{"formula": "K2PdSb2", "sg": "Cmcm", "xc": "r²SCAN+rVV10", "distance to the next valence band [eV]": 0.00}
{"formula": "ThRh4B4", "sg": "P42/nmc", "xc": "r2SCAN meta-GGA", "remark": "metallic, and in good metals electrons carry most of the heat", "bulk over shear modulus": 2.52, "longitudinal sound speed [km/s]": 6.02, "transverse sound speed [km/s]": 3.07, "mean sound speed [km/s]": 3.44, "Debye temperature [K]": 446, "minimum lattice thermal conductivity [W/(m K)]": 1.3}